| crystal | symmetry | case | theory | remark | result |
|---|---|---|---|---|---|
| cubic C₄H₁₂Br₄FeP | F4̄3m, no. 216 | - | HSE06+D3 | - | largest atomic spin magnetic moment 3.950 μ_B |
| monoclinic HgMnI₂ | C2/m, no. 12 | - | DFT-r2SCAN | - | largest atomic spin magnetic moment 4.421 μ_B |
| rhombohedral FeBi₂ScO₆ | R3̄, no. 148 | lattice fixed to that of TiBi₂FeO₆ | vdW-DF-C09 | - | largest atomic spin magnetic moment 3.784 μ_B |
| rhombohedral FeRbF₆ | R3̄, no. 148 | lattice fixed to that of KFeF₆ | MS1 | - | largest atomic spin magnetic moment 2.353 μ_B |
| monoclinic ZnNi₂Rb₂O₄ | C2/c, no. 15 | - | PBE+U | - | largest atomic spin magnetic moment 1.770 μ_B |
| wolframite-type iron orthoniobate | - | (001) plane strained biaxially by +1% | DFT-r2SCAN | - | largest atomic spin magnetic moment 4.127 μ_B; strain energy E_s 1.906 meV/atom; average of the two in-plane principal stresses (tension taken as positive) 3.099 GPa |
| rhombohedral FeTeBr | R3m, no. 160 | - | r2SCAN+rVV10 | not the ground state; doubtful: it relaxed to a cell whose proportions differ from the given one's by over 8% | largest atomic spin magnetic moment 3.432 μ_B |
| tetragonal RuFeO₄ | I4₁md, no. 109 | lattice fixed to that of FeSbO₄ | DFT-r2SCAN | doubtful | largest atomic spin magnetic moment 3.900 μ_B |